Calculated properties

| Formula | System | Method | Remark | Result |
|---|---|---|---|---|
| amorphous Si3N4 at surface coverages of 4.3 nm⁻² for NH2 and 4.3 nm⁻² for NH | band of the antisymmetric N-H stretch of hydrogen-bonded NH2 bonded to Si (one mode per cell) at the reacting site after the step N-H* + SiMe3(NMe2) → N-SiMe3* + HNMe2, simulation cell of 1.2 nm² | r2SCAN+rVV10 | one small patch, and a learned potential made the glass; the product may have lower forms | average bond length for the stretching mode 1.010 Å; bond-parallel Cartesian force constant k∥ between the two bonded atoms 42.2 eV/Å² |
| α-cristobalite SiO2(101) with 4.9 single silanols per nm² | band of the antisymmetric C-H stretch of CH3 bonded to Si (6 modes per cell) at the reacting site before the step O-SiMe3* + AlMe2(OiPr) → O-AlMe(OiPr)* + SiMe4 (earlier: SiMe3(NMe2) binds at O-H and loses NMe2 as HNMe2), 1.6 nm² cell | DFT-PBEsol | - | average bond length for the stretching mode 1.104 Å |
| amorphous InGaZnO4 with 6.9 OH per nm² | band of the Ga-O stretch of OH bonded to two Ga (the higher in wavenumber of 2 such; one mode per cell) at the reacting site after the step O-GaMe2* + H2O → O-GaMe(OH)* + CH4 (earlier: GaMe3 binds at O-H and loses Me as CH4), 1.2 nm² cell | r2SCAN+rVV10 | one small patch, and a learned potential made the glass; the product may have lower forms | average bond length for the stretching mode 1.917 Å; bond-parallel Cartesian force constant k∥ between the two bonded atoms 9.1 eV/Å²; assigned motion's contribution to the vibrational band 80 % |
| otherwise H-saturated Si(110) surface | band of the Si-H stretch of SiH3 bonded to Si (one mode per cell) at the reacting site after the step Si2H6(g) → SiH3* + SiH3* (at two bonded surface atoms (bare Si and bare Ge)), simulation cell of 1.3 nm² | r2SCAN+rVV10 | the product may have lower forms | average bond length for the stretching mode 1.480 Å; bond-parallel Cartesian force constant k∥ between the two bonded atoms 17.0 eV/Å² |
| bare (111)-oriented Ir | band of the antisymmetric C-H stretch of CH3 bonded to Ir (2 modes per cell) at the reacting site after the step GaMe3 → GaMe2* + Me*, simulation cell of 1.0 nm² | DFT-PBEsol | the product may have lower forms | average bond length for the stretching mode 1.103 Å |